Calculated properties

At the r2SCAN+rVV10 level, P63/mmc Hf(0001) on R-3c Al2O3(0001) shows a shortest distance across of 2.23 Å and an interface dipole of 1.46 eV. According to r2SCAN+rVV10, orthorhombic GdAlO3(100) with a bcc Li(110) overlayer has a shortest distance across of 1.84 Å and an interface dipole of 0.26 eV.